Computed values

PBEsol run on LaPdSb2 (P4/nmm) finished: density = 8.18 g/cm³, states at Fermi level = 0.76 per eV per atom
r²SCAN run on trigonal Li2ThP2 (P-3m1, trigonal) finished: density = 4.92 g/cm³, cohesive energy = 4.40 eV/atom
r²SCAN+rVV10 run on orthorhombic ZnC2N4H2 (Pnnm, orthorhombic) finished: density = 2.64 g/cm³, energy above competing phases = 144 meV/atom, cohesive energy = 4.61 eV/atom
r²SCAN+rVV10 run on trigonal TlZnS2 (P-3m1, trigonal) finished: electron effective mass = 0.34 electron masses
HSE06 run on Dion–Jacobson CsBa2Ta3O10 finished: calculated band gap = 3.41 eV
r²SCAN+rVV10 run on trigonal CdSnTeO6 (P312, trigonal) finished: magnetic moment = 0.00 μB per atom
DD-r²SCANH with spin-orbit coupling run on orthorhombic K5SbS4Cl2 (Amm2, orthorhombic) finished: excess of the least direct gap over the band gap by DD-r2SCANH = 0.09 eV
r²SCAN+rVV10, from the optical spectrum run on tetragonal Na2CaHg (P4mm, tetragonal) finished: plasma energy of the free electrons = 4.42 eV